First-principles data

the gas-phase ligand exchange Ir(acac)3 + AlH3 → IrH(acac)2 + AlH2(acac) (acac: acetylacetonate) was studied in ωB97X-D3(BJ), where its Ir-H distance (new bond in the first product) equals 1.53 Å, its Ir-H Mayer bond order (new bond in the first product) equals 1.00, its Hirshfeld charge on the Ir in the first product equals 0.27 e, its Al-O distance (new bond in the second product) equals 1.84 Å, its Al-O Mayer bond order (new bond in the second product) equals 1.38 and its Hirshfeld charge on the Al in the second product equals 0.41 e.
An O atom (bonded to 2 In and 2 Zn; 2.68 Å from the defect) at an O vacancy (charge +2; the missing O was bonded to 2 In and 2 Zn; nearest metals In at 2.4 Å, In at 2.4 Å, Zn at 2.6 Å, Zn at 3.4 Å and Zn at 3.5 Å) in amorphous In-Ga-Zn oxide (In:Ga:Zn = 2:1:3) was studied in LAK on r²SCAN geometries (remark: such values missed their lab check; a learned potential made the glass), where its quadrupole coupling C_Q of ¹⁷O equals -1.61 MHz.
Within PBEsol ΔSCF on r²SCAN+rVV10 geometries, a surface Hf atom (bonded to 6 O, and to O of the adsorbate; 1.5 Å below the adsorbate-free surface's top heavy atom) beside intact adsorbed HCHO on amorphous HfO2 with 6.7 OH per nm² (coverage 0.84 per nm²) (remark: its lab check passed, but had no case like this; one small patch, and a learned potential made the glass; at best metastable, as a reacted form is lower; a bond of the surface opens; less sure for a transition metal in a compound) is found to have a core-level Hf 4f7/2 binding-energy shift (relative to the substrate's own line) of 0.82 eV.
the gas-phase dissociative ionization e⁻ + SbH(iPr)2 → Sb(iPr)2⁺ + H + 2 e⁻ was studied in PBE0-D3(BJ)//ωB97X-D3(BJ) (remark: not checked against measurements), where its thermochemical threshold energy at 0 K equals 9.77 eV.
The etch step (*Si)SiBr3 + Br(g) → *Si• + SiBr4(g) (Br• breaking the last Si-Si back bond; once the site has reacted with 2 HBr) on mono-H-terminated Si(100)-(2×1) (one H bonded to each dimer atom) (1.18 nm² cell) was studied in HSE06-D3(BJ)//r²SCAN+rVV10 (remark: not checked against measurements; without the halogen atom's spin-orbit coupling), where its adsorption energy before reaction (negative if bound) equals -0.40 eV and its reaction energy (from the separated reactants to the separated products) equals -1.22 eV.
Within HSE06 on r²SCAN geometries, an In atom (bonded to 6 O at 2.11 to 2.34 Å) in amorphous In-Ga-O with In:Ga = 2:1 (defect-free, quenched sample 6) (remark: such values missed their lab check, which had only other elements; a learned potential made the glass) is found to have a quadrupole coupling C_Q of ¹¹⁵In of 128 MHz.
Within HSE06 on r²SCAN geometries, an In atom (bonded to 6 O; 2.48 Å from the defect) at an O vacancy (charge +2; the missing O was bonded to 3 In and 1 Ga; nearest metals In at 2.0 Å, In at 2.1 Å, Ga at 2.3 Å, In at 2.5 Å and Ga at 3.3 Å) in amorphous In-Ga oxide (In:Ga = 1:1) (remark: such values missed their lab check, which had only other elements; a learned potential made the glass) is found to have a quadrupole coupling C_Q of ¹¹⁵In of -278 MHz.
Within LAK with a full core hole on r²SCAN geometries, an O atom (of a hydroxyl; neighbours Zn at 2.03 Å (which has 4 O), Zn at 2.07 Å (4 O), In at 2.33 Å (6 O); H at 0.965 Å; 0.97 Å from the defect) at interstitial H (charge +1; as a hydroxyl; nearest metals Zn at 2.6 Å, Zn at 2.6 Å, Zn at 2.7 Å, In at 2.9 Å and Ga at 3.1 Å) in a-InGaZnO4 model prepared by cooling at 270 K/ps (1 eV broadening, energy scale calibrated to ZnO's measured peak) (remark: such values missed their lab check; a learned potential made the glass) is found to have an onset of the O K-edge absorption (where the cross-section reaches 0.25 Mb) of 532.92 eV, a centroid of the O K-edge absorption (over 528 to 548 eV) of 539.24 eV, a peak energy of the O K-edge absorption (1st of 3 peaks) of 536.3 eV, a peak energy of the O K-edge absorption (2nd of 3 peaks) of 541.2 eV and a peak energy of the O K-edge absorption (3rd of 3 peaks) of 544.9 eV.